tetragonal ZrGa8 [I4/mmm] by PBE -> DOS within ~0.2 eV of EF 0.573 states/eV per atom
rhombohedral ReSTe [R3m] by PBE+D3(BJ) -> DOS within ~0.2 eV of EF 0.751 states/eV per atom, average vF 3.188 10⁵ m/s
orthorhombic Si3GeSn2 [Imm2], +3% axial strain in the [010] direction by PBEsol -> DOS within ~0.2 eV of EF 0.142 states/eV per atom, strain energy per atom 5.925 meV per atom, stress along the uniaxial loading direction (positive for tension) 2.348 GPa
ScTaGa2 [Pmm2] by PBEsol -> DOS within ~0.2 eV of EF 0.707 states/eV per atom, average vF 3.079 10⁵ m/s